{"formula": "osbornite (TiN)", "case": "migration of the Sn_Ti–V_Ti pair, path: the lowest for long-range travel", "xc": "RPBE", "remark": "a rival form or path lies close; not checked against measurements", "migration volume (positive if pressure raises the barrier) [Å³]": 7.5, "lowest slope of migration energy vs. tensile biaxial strain in the (001) plane among hop orientations [meV/%]": -263, "rate of change of the diffusion barrier with equibiaxial tensile strain in the (001) plane, highest value over orientations [meV/%]": -153, "lower limit over orientations of the slope of hopping barrier versus tensile strain, uniaxial loading along [100] [meV/%]": -107, "largest (most positive) strain coefficient of the migration energy among orientations, under uniaxial tension along [100] [meV/%]": -18}
{"formula": "ring fragment cyclo[C(C(C)(CH2))CCHC(CH3)(O)CHCH] adsorbed on the Ru(10-11) facet", "xc": "rev-vdW-DF2", "q_ads (Bader) [e]": -1.86, "adsorption-induced work function shift Δφ for a surface area of 1.59 nm² per adsorbate [eV]": -0.59, "harmonic ν_max of the adsorbate [cm⁻¹]": 3022}
{"formula": "unimolecular decomposition of AlF2Cl(g) to AlF2(g) and Cl(g)", "xc": "CCSD(T)//ωB97X-D3(BJ)", "remark": "not checked against measurements", "bond dissociation energy at 0 K [eV]": 5.00}
{"formula": "acetylacetone (enol) adsorbed on a free monolayer of WS2", "case": "0.72 intact molecules per nm²", "xc": "r²SCAN+rVV10", "remark": "not checked against measurements", "adsorption energy (negative if bound) [eV]": -0.54}